Simulation summary

Within r²SCAN+D4, Ga8Se5S3 (space group P3m1, #156) (at 2 GPa) is found to have a volume of 22.2 Å³/atom.
Within PBEsol, Ag6AlSn3 (space group Cm) is found to have a mean distance d_avg of the 12 nearest atoms from the Sn site of 3.087 Å.
Ir5Cr (space group Cmmm, #65) (spins parallel) was studied in r²SCAN, where its maximum local spin moment equals 2.540 μ_B.
Within MS-B86bl, Au3Li2Er (space group P4/mmm, #123) (on the lattice of LaLi2Au3) (remark: doubtful: the cell isn't fully relaxed) is found to have a net spin moment of 0.42 Bohr magnetons per atom.
PbHfZn2O6 (space group R3, #146) was studied in r²SCAN, where its average electron effective mass equals 0.31 m₀.
Within PET-MAD-S 1.6 (machine-learned potential), Al4NP2Sb (space group Pm) is found to have an arithmetic mean of the Voigt and Reuss shear moduli of 43.00 GPa, an E_Hill of 109.6 GPa, a VRH Poisson's ratio of 0.274, a Vickers hardness H_V from an empirical formula of 6.492 GPa, a longitudinal sound speed in the polycrystalline material of 6.487 km/s and an isotropic aggregate V_S of 3.619 km/s.
Pb4SnS2Te3 (space group I4mm, #107) was studied in PBEsol (remark: doubtful: the gap is so narrow that the bands may be crossed or inverted), where its computed band gap equals 0.05 eV.
Within MACE-MPA-0 (machine-learned potential), Al3Ni4Ti (space group I4/mmm, #139) is found to have a lowest ω_opt(Γ) (< 0 if imaginary) of 119.1 cm-1.
Pd4Pt2ZrHf (space group P4/mmm, #123) (-0.8% biaxial strain in the (110) plane) was studied in MACE-MPA-0 (machine-learned potential), where its ΔE vs. the undeformed cell equals 2.195 meV atom⁻¹ and its average of the two in-plane principal stresses (tension taken as positive) equals -2.725 GPa.
IrAg2I6 (space group R-3, #148) was studied in r²SCAN+D3(BJ)-ATM, where its density of electronic states g(E) within roughly 0.2 eV on either side of the Fermi level equals 0.981 states/eV per atom.
Ti2NiFeO6 (space group R3, #146) was studied in SCAN, where its maximum local spin moment equals 3.682 μ_B.
RuNi (space group Pm-3m, #221) (on the lattice of NiCu) was studied in mBEEF, where its computed band gap equals 0.00 eV.
Pt2Ru5Si2Ge2 (space group P3m1, #156) (at 20 GPa) was studied in SCAN, where its density of electronic states g(E) within roughly 0.4 eV on either side of the Fermi level equals 0.541 states/eV per atom.
Within LDA, Ni3CoSi4 (space group Pmc2_1, #26) (-4.5% biaxial strain in the (001) plane) is found to have a computed band gap of 0.00 eV.
Ru2B3 (space group P63/mmc) (+2% biaxial strain in the (11-20) plane) was studied in WC, where its computed band gap equals 0.00 eV.
Within LAK, InAlS3 (space group Pm-3m) is found to have a volume of 20.8 Å³/atom.